- Sn2ZnO3 (Pmmn): SOGGA mean electron effective mass 0.39 m_e
- AlSiTe (R-3m), sheet, 1 layer: LDA+SOC mean electron effective mass 0.42 m_e
- Cs2AlH4F (P4/mmm): r2SCAN mean electron effective mass 0.55 m_e
- Hf2ZrS5Te (P1): HSE06+D3 (remark: doubtful) mean electron effective mass 0.58 m_e
- KCrSeTe (R3m): r2SCAN mean electron effective mass 0.40 m_e
- MgBrAt (C2/m): r2SCAN+D3(BJ) mean electron effective mass 0.22 m_e
- Zr2Pt2GaBi (I-42d): HSE06 mean electron effective mass 0.71 m_e
- Ca2In2S5 (P-3m1), 2D sheet, 2L: HSE06+D3 mean electron effective mass 0.21 m_e